DFT results

We ran scalar-relativistic r2SCAN on a pair of neutral Ga and Pb atoms in vacuum (gallium projectile, lead target at rest, energies in the laboratory system, classical scattering by the repulsive branch of the lowest state identified) (remark: not checked against measurements) and found that its cross-section for nuclear stopping at an energy of 134 eV is 244 eV Å², its cross-section for nuclear stopping at an energy of 401 eV is 478 eV Å², its cross-section for nuclear stopping at an energy of 1337 eV is 906 eV Å² and its cross-section for nuclear stopping at an energy of 4010 eV is 1500 eV Å².
When a pair of neutral Ag and Bi atoms in vacuum (silver projectile, bismuth target at rest, energies in the laboratory system, classical scattering by the repulsive branch of the lowest state identified) is calculated with scalar-relativistic r2SCAN (remark: not checked against measurements), the cross-section for nuclear stopping at an energy of 152 eV is 397 eV Å², the cross-section for nuclear stopping at an energy of 455 eV is 791 eV Å², the cross-section for nuclear stopping at an energy of 1516 eV is 1520 eV Å² and the cross-section for nuclear stopping at an energy of 4548 eV is 2560 eV Å².